RPBE predicts that the Y2O4(11-1) surface (C2/m) has an adsorption energy of intact H2O (RPBE) of -0.52 eV.

r2SCAN+rVV10 gives Zr9Te17 (P3m1) (no spin) a density of 5.91 g cm⁻³, an atomization energy per atom of 4.70 eV per atom and a total DOS at the Fermi energy of 0.551 per eV per atom.

r²SCAN predicts that Pd2Ca3 (R-3) has a magnetic moment per atom of 0.00 Bohr magnetons per atom.

r²SCAN predicts that CdZr3N2 (P63/mmc) has a magnetic moment per atom of 0.00 Bohr magnetons per atom.

When PrVO4 (I41/amd) is measured, the density is 4820 kg/m³. r2SCAN+rVV10 gives PrVO4 (P21/c) a density of 5.26 g cm⁻³ and an energy above the convex hull of competing phases of 9 meV atom⁻¹.

r2SCAN+rVV10 predicts that Ga2ZnS4 (P-42m) has a bulk elastic modulus of 61 GPa.

r²SCAN gives the (123) surface of Ag2FeSnSe4 (I-4) (remark: may be polar) a specific surface energy of 0.36 J/m².

r2SCAN+rVV10 gives IrBaSi (P4/nmm) a formation energy per atom of -0.81 eV per atom.

r²SCAN predicts that Li2Rh2C (P4/mmm) has a bulk elastic modulus of 124 GPa.

HSE gives AlNdSrO4 (I4mm) (remark: 4f levels left out) a computed smallest direct gap of 5.01 eV.

r2SCAN+rVV10 gives the (01-12) surface of ZnHfF6 (R-3) an electron affinity at the semilocal level of 3.23 eV and an ionisation potential from a semi-local functional of 10.07 eV.

r²SCAN predicts that Mg3MnNi8 (R3m) has a formation energy per atom of -0.16 eV per atom.

HSE predicts that Gd2BaSi3O10 (P21/m) has a computed smallest direct gap of 6.56 eV and a computed band gap with SOC of 6.38 eV.

r²SCAN predicts that the (210) surface of TiTa2N (P4/nmm) has a specific surface energy of 2.34 J/m².

r²SCAN gives the Mg2Na2O3(011) surface (P21/c) a specific surface energy of 1.05 J/m².

r²SCAN gives Fe3Ni8 (Cmmm) a density of 8.84 g cm⁻³, an energy above the convex hull of competing phases of 3 meV atom⁻¹, an atomization energy per atom of 4.78 eV per atom and a total DOS at the Fermi energy of 0.63 per eV per atom.

r2SCAN+rVV10 predicts that Cd2SrAs2 (P-3m1) has a density of 6.04 g cm⁻³, an energy above the convex hull of competing phases of -92 meV atom⁻¹ and an atomization energy per atom of 2.93 eV per atom.

r²SCAN gives HfLi2N2 (P-3m1) a magnetic moment per atom of 0.00 Bohr magnetons per atom.

r²SCAN predicts that Mo12Gd7PrO48 (Cm) has an average volume per atom of 17.5 Å³/atom.

r²SCAN predicts that the Fe7Mn6(100) surface (P-1) has a specific surface energy of 2.01 J/m².

r²SCAN gives the (010) surface of Mn3Fe (Pmmm) a specific surface energy of 1.84 J/m².

r2SCAN+rVV10 predicts that PdIn15As16 (I-42m) has a magnetic moment per atom of 0.00 Bohr magnetons per atom.

r²SCAN gives the (210) surface of TaAl2 (Pnma) a work function of 4.52 eV.

r²SCAN gives Tl5CeS4 (C2/m) a highest magnetic moment on any atom of 0.94 μ_B, a Js of 0.00 T and an energy advantage of parallel spin alignment over the best alternative arrangement of -1 meV per magnetic atom.

HSE06 with spin-orbit coupling where it matters, averaged at 300 K, over all directions gives Ag2MgGeTe4 (I-42m) a ⟨mh*⟩ (HSE06) of 0.47 m_e.

r²SCAN gives Tm4Zr3O12 (P-1) a formation energy per atom of -3.92 eV per atom.

r²SCAN gives L12 PdCu3 (Pm-3m) a bulk elastic modulus of 169 GPa.

r2SCAN+rVV10 predicts that SrAc5Se8 (I-4) (remark: 61% if the elements aren't told apart) has an area fraction of the dominant facet family in the Wulff shape of 29 %.

r²SCAN gives SnAuCu (F-43m) a shear modulus G of 19 GPa and an elastic modulus (E) of 53 GPa.

r2SCAN+rVV10 gives MgSc4 (I4/mmm) a shear modulus G of 32 GPa and an elastic modulus (E) of 81 GPa.

r²SCAN gives BaSb2O7B2 (P63/m) an average volume per atom of 14.2 Å³/atom.

r2SCAN+rVV10 predicts that Ag2ZnAlF7 (Imma) has a magnetic moment per atom of 0.00 Bohr magnetons per atom.